Simulation summary

With r2SCAN-D4//PBE0-D3(BJ), we obtain for the gas-phase reaction Ti(NEtMe)(OMe)3 → Ti(NHMe)(OMe)3 + C2H4 (remark: not checked against measurements) an enthalpy change of the reaction at 298 K of 90.4 kJ mol⁻¹.
Calculations on Ir(CH$_2$CHCH)_ads → Ir_ads + CH$_2$CHCH_ads on iridium (111) with rev-vdW-DF2 (remark: this method puts whole depositions too far uphill) yield a Δ$_r$E for separately adsorbed species of 0.17 eV.